Computed values

ZrP2O7 (zirconium(IV) pyrophosphate) (space group Pnnm, No. 58), (0 0 1) slab, 8.2-Å-thick slab
functional: HSE
conduction band minimum below the vacuum level: 4.98 eV

GaB4As5 (space group Imm2, No. 44), (1 0 0) slab, 6.9-Å-thick slab
functional: LAK
conduction band minimum below the vacuum level: 4.58 eV

Mg2Al2S2Se3, sheet
functional: HISS
conduction band minimum below the vacuum level: 2.77 eV

HfMo2O8 (hafnium molybdate), neutral missing molybdenum atom in a sheet, 33-atom supercell
functional: HSE
remark: doubtful
conduction band minimum below the vacuum level: 6.83 eV

tetragonal YNbO4 (space group I41/a), (001) surface, 13.6 Å film
functional: DFT-LDA
conduction band minimum below the vacuum level: 3.78 eV

Pb7S5Se2 (space group P-1, No. 2), (0 1 0) slab, 8.5-Å-thick slab
functional: HISS
conduction band minimum below the vacuum level: 3.71 eV

Ba2SbSnP (space group P2_1/m, No. 11), (1 0 0) slab, 22.1-Å-thick slab
functional: DFT-LDA
conduction band minimum below the vacuum level: 2.67 eV

Cd3Hg2Se5 (space group R3m, No. 160), (11-20) slab, 4.3-Å-thick slab
functional: GGA-PBEsol
conduction band minimum below the vacuum level: 4.00 eV

wolframite-type ferrous tungstate, (0 0 1) slab, 9.8-Å-thick slab
functional: GGA-PBEsol
remark: doubtful: this method may have relaxed the cell to another structure than the given one
conduction band minimum below the vacuum level: 5.91 eV

Ga4AlSb5 (space group I-4m2, No. 119), (1 0 0) slab, 6.5-Å-thick slab
functional: HSE
conduction band minimum below the vacuum level: 4.49 eV

La2ScTiO6 (space group P2_1/c, No. 14), (0 1 0) slab, 5.7-Å-thick slab
functional: r2SCAN+D3(BJ)-ATM
conduction band minimum below the vacuum level: 1.95 eV

Pb2SSe (space group I41/amd), (101) surface, 10.7 Å film
functional: GGA-PBEsol
conduction band minimum below the vacuum level: 3.61 eV

TlF (thallium monofluoride) (space group Pbcm, No. 57), 2D form, number of layers: 2
functional: DFT-LDA
conduction band minimum below the vacuum level: 2.88 eV

Li4BaBi2 (space group R-3m, No. 166), (10-10) slab, 7.0-Å-thick slab
functional: HSE
remark: doubtful: the cells may differ in a second way, such as a distortion that only some of them made, so their differences needn't come from the stated change
conduction band minimum below the vacuum level: 2.83 eV

Hg3STe2 (space group Cmc2_1, No. 36), (0 1 0) slab, 7.7-Å-thick slab
functional: TASK
conduction band minimum below the vacuum level: 3.91 eV

MgCd4O5 (space group I4/mmm, No. 139), (1 1 0) slab, 9.3-Å-thick slab
functional: r²SCAN
conduction band minimum below the vacuum level: 4.24 eV

KScSeTe (space group R3m), (11-20) surface, 8.2 Å film
functional: r²SCAN
conduction band minimum below the vacuum level: 2.87 eV

WSTe (space group Pmma, No. 51), 2D form, 1 layer thick
functional: TASK
conduction band minimum below the vacuum level: 3.32 eV

FrLuS2 (space group P6_3/mmc, No. 194), (11-20) slab, 4.0-Å-thick slab
functional: HSE
conduction band minimum below the vacuum level: 1.76 eV

CdHg4SeTe4 (space group Imm2, No. 44), (0 1 0) slab, 9.1-Å-thick slab
functional: HSE
conduction band minimum below the vacuum level: 4.15 eV

RbLiTeCl6 (space group P312, No. 149), (11-20) slab, 9.9-Å-thick slab
functional: HSE12s
conduction band minimum below the vacuum level: 4.30 eV

LaCN2F (space group Cmcm, No. 63), (1 0 0) slab, 5.8-Å-thick slab
functional: r2SCAN+SOC
conduction band minimum below the vacuum level: 1.60 eV

Ba2HgAsSb (space group P2_1/m, No. 11), (0 1 0) slab, 4.7-Å-thick slab
functional: r²SCAN
conduction band minimum below the vacuum level: 2.40 eV

InSb3S2Te4 (space group P1, No. 1), 2D form, number of layers: 2
functional: rVV10
conduction band minimum below the vacuum level: 5.09 eV